Computed values

r2SCAN gives Ca3Mg (#123) a mean atomic volume of 37.4 Å^3/atom.
r2SCAN0 gives Sr7LuZr8(BO3)16 (#1) (remark: the magnetic order is undecided) a max. atomic moment of 0.43 μ_B and a magnetic polarization J of 0.01 T.
r2SCAN, against HSE06's band edges gives the Cl interstitial in La2O2(O2) (#12) an acceptor transition level relative to the valence band maximum of 1.19 eV and a distance of the deepest charge transition level from the closer band edge of 1.19 eV.
GW (G₀W₀@r2SCAN) predicts that Sc2Ti2O7 (#12) has a computed energy gap of 6.05 eV.